With PBEsol on r²SCAN+rVV10 geometries, we obtain for Be/Sb co-substituted anatase TiO2 with 1 Be and 2 Sb on the Ti sublattice per 8 f.u. (most stable arrangement identified, P1 cell fully relaxed at 0 GPa, ideal anatase axis convention with a ≤ b) (remark: not checked against measurements) an average a-axis dynamical effective charge of titanium of 5.43 e, an average Z*bb(Ti) of 5.57 e, an avg. Ti Born effective charge (BEC, cc component) of 5.05 e, an average a-axis dynamical effective charge of antimony of 5.76 e, an average Z*bb(Sb) of 5.62 e and an avg. Sb Born effective charge (BEC, cc component) of 4.99 e. Calculations on titanium cluster containing 3 atoms, supported on iridium(111) (lowest-energy isomer identified, without surface reaction) with r²SCAN+rVV10 (remark: this method missed its lab check) yield a −E_form per atom of the adsorbed cluster, relative to isolated adatoms (positive = stable) of -0.32 eV, an E_detach (one atom to an isolated adatom) of -0.48 eV, a formation energy per atom with respect to bulk metal of -1.24 eV and a per-atom atomisation energy of the adsorbed cluster into gas-phase atoms, leaving the clean slab of 6.12 eV. Calculations on polar orthorhombic ZrO2 containing Si on 12.5% of the cation sites in a planar arrangement, adjacent cation planes normal to the a axis being filled in turn (cell and ions relaxed to zero stress, Zr28Si4O64 cell, single-domain state, 1 along the long axis, 3 along P measured from the fluorite phase) with GGA-PBEsol (remark: not checked against measurements; functionals disagree widely) yield a piezoelectric charge coefficient (d33) of -3.2 pm/V and an effective thin-film piezoelectric constant d33,f, clamped in plane, along c of -4.11 pm/V. Calculations on a free pair of neutral beryllium and nitrogen atoms (lowest state found, E(AB) − E(A) − E(B)) with scalar-relativistic LDA (remark: not checked against measurements) yield an interaction potential at an internuclear distance of 0.05 Å of 5947.1 eV, an interaction potential at an internuclear distance of 0.07 Å of 3828.0 eV, an interaction potential at an internuclear distance of 0.1 Å of 2325.1 eV, an interaction potential at an internuclear distance of 0.125 Å of 1662.6 eV, an interaction potential at an internuclear distance of 0.15 Å of 1238.8 eV and an interaction potential at an internuclear distance of 0.2 Å of 738.5 eV. With r²SCAN, we obtain for an O atom (bonded to 2 In and 1 Ga; 2.92 Å from the defect) at interstitial H (charge -1; as H on metal; nearest metals Ga at 1.7 Å, In at 2.0 Å, In at 2.7 Å, Ga at 3.0 Å and In at 3.6 Å) in amorphous In-Ga mixed oxide with a molar In-to-Ga ratio of 1:1 (remark: such values missed their lab check; a learned potential made the glass; usually not the lowest form at this charge) a ¹⁷O quadrupolar coupling constant C_Q of 4.96 MHz and a quadrupole asymmetry parameter η of 0.55. Calculations on B2H6 adsorbed on Si0.5Ge0.5(100)-(2×1), with one H on each dimer atom (coverage 0.82 per nm², intact) with r²SCAN+rVV10 (remark: one random arrangement of the alloy) yield a shortest adsorbate-surface H(ads)···Ge(surf) contact (non-bonded) of 3.24 Å and a largest-magnitude change in B-H bond length on adsorption (signed) of 0.004 Å. Calculations on a C atom (in C12H33N4Zr; bonded to 3 H and C; C-C 1.52 Å; one of 3 alike) of reacted Zr(NEtMe)4 (turned into C12H33N4Zr (with H from the slab, on O)) on α-quartz SiO2(0001) surface at a geminal hydroxyl coverage of 9.7 nm⁻² (0.70 nm⁻² coverage) with r²SCAN ΔSCF on r²SCAN+rVV10 geometries (remark: its lab check passed, but had no case like this; other products may be lower) yield a binding energy Eb of the carbon 1s level with respect to the vacuum level of the surface without adsorbates (calibrated to one measured line) of 290.04 eV. With r²SCAN with half a core hole, we obtain for an O atom (of a hydroxyl; neighbours Zn at 1.94 Å (which has 4 O), In at 2.15 Å (5 O), In at 2.30 Å (5 O); H at 1.016 Å; 1.02 Å from the defect) at interstitial H (charge +1; as a hydroxyl; nearest metals In at 2.5 Å, Ga at 2.5 Å, Zn at 2.5 Å, In at 2.5 Å and In at 3.0 Å) in amorphous InGaZnO4 (1 eV broadening, energy scale calibrated to ZnO's measured peak) (remark: not checked against measurements; a learned potential made the glass) a cross section at the 1st of 3 maxima in the O K-edge NEXAFS spectrum of 0.90 Mb, an O K-edge absorption cross section at the 2nd of 3 peaks of 1.07 Mb and a σ_peak (O K-edge XAS, peak 3 of 3) of 1.11 Mb.